With transition-state theory on RPBE//r2SCAN+rVV10, we obtain for the etch step (*O)3Si(CH3) + HF(g) + HF(g) → (*O)2SiF(CH3) + *OH + HF(g) (HF breaking the Si-O back bond, with a second HF as the proton's relay) on a-SiO₂ surface at a coverage of 4.1 Si-CH₃ nm⁻² (Si site with initial Si-O bond lengths of 1.62, 1.64 and 1.67 Å and Si-C of 1.85 Å, cleavage of the 1.62 Å bond, 1.45 nm² surface cell) (remark: r2SCAN+rVV10 missed its lab check on barriers; may include the release of crowding strain; one patch of a glass that a learned potential made; one site of one small amorphous model) a log10 of the rate constant of crossing the barrier in s⁻¹ (from the adsorbed state, 25 °C) of -4.9, a log10 of the rate constant of crossing the barrier in s⁻¹ (from the adsorbed state, 250 °C) of 1.9 and a log10 of the rate constant of crossing the barrier in s⁻¹ (from the adsorbed state, 600 °C) of 5.4.

Calculations on the reaction O-AlMe(OiPr)* → O-AlMe(OH)* + MeCH=CH2 (alkene elimination; following O-H* + AlMe2(OiPr) → O-AlMe(OiPr)* + CH4; the grafted Al is bonded to one O and one OH of the surface) on hydroxylated α-Al₂O₃(0001) surface (15.3 bridging OH nm⁻²) (1.37 nm² slab cell) with transition-state theory on HSE06-D3(BJ)//r2SCAN+rVV10 (remark: not checked against measurements) yield a log10 of the rate constant of crossing the barrier in s⁻¹ (100 °C) of -15.5, a log10 of the rate constant of crossing the barrier in s⁻¹ (200 °C) of -9.6, a log10 of the rate constant of crossing the barrier in s⁻¹ (300 °C) of -5.6 and a log10 of the rate constant of crossing the barrier in s⁻¹ (400 °C) of -2.9.

Calculations on the reaction Si2H6(g) → SiH3* + SiH3* (dissociative adsorption) at the two atoms of one dimer (bare Si and bare Si) on otherwise Br-passivated Si(001)-2×1 surface (2.36 nm² slab cell) with transition-state theory on HSE06-D3(BJ)//r2SCAN+rVV10 with a CCSD(T) cluster correction (remark: r2SCAN+rVV10 missed its lab check on barriers) yield a log10 of the rate constant of crossing the barrier in s⁻¹ (from the adsorbed state, 800 °C) of 8.1 and a log10 of the rate constant of crossing the barrier in s⁻¹ (from the adsorbed state, 1000 °C) of 8.8.

Calculations on the reaction H2O → OH* + H* (dissociative adsorption) on (2×1)-O/Mo(110) with 1/2 ML of O at 3-fold sites (1.12 nm² slab cell) with transition-state theory on r2SCAN+rVV10 (remark: this method missed its lab check on barriers) yield a log10 of the rate constant of crossing the barrier in s⁻¹ (from the adsorbed state, 100 °C) of 9.4, a log10 of the rate constant of crossing the barrier in s⁻¹ (from the adsorbed state, 200 °C) of 9.9, a log10 of the rate constant of crossing the barrier in s⁻¹ (from the adsorbed state, 300 °C) of 10.3 and a log10 of the rate constant of crossing the barrier in s⁻¹ (from the adsorbed state, 400 °C) of 10.6.